Calculated properties

DFT (PBEsol) gives the (110) surface of Nb5W3 (P4/mmm) (4.5 Å film) a density of states within about 0.2 eV of the Fermi level of 1.372 states/eV per atom.
OFR2 predicts that a (100) slab of Al<sub>7</sub>Ga<sub>5</sub> (C2/m, no. 12) (6.6 Å slab) (remark: doubtful) has a density of states within about 0.2 eV of the Fermi level of 0.479 states/eV per atom.
WC gives a (0001) slab of Br<sub>6</sub>Cs<sub>2</sub>Ta (P-3m1, no. 164) (6.3 Å slab) a density of states within about 0.2 eV of the Fermi level of 1.086 states/eV per atom.
r²SCAN+SOC predicts that the (10-11) surface of Nb3W2Mo2 (R-3m) (7.7 Å film) has a density of states within about 0.2 eV of the Fermi level of 0.828 states/eV per atom.
WC predicts that Au<sub>2</sub>Mg<sub>4</sub>Sn (R-3m, no. 166) has a density of states within about 0.2 eV of the Fermi level of 0.327 states/eV per atom.
DFT-LDA predicts that Ag<sub>5</sub>ScY<sub>4</sub> (P4/mmm, no. 123) has a density of states within about 0.2 eV of the Fermi level of 0.691 states/eV per atom.
DFT-LDA predicts that a (100) slab of B<sub>2</sub>CNi<sub>2</sub>Y (I4/mmm, no. 139) (7.0 Å slab) has a density of states within about 0.2 eV of the Fermi level of 0.502 states/eV per atom.
DFT (PBEsol) predicts that tetragonal C2RuU2 (I4/mmm, No. 139) has a density of states within about 0.2 eV of the Fermi level of 1.563 states/eV per atom, a spin polarisation near the Fermi level of 17.80 % and a largest spin moment on one atom of 0.166 μB.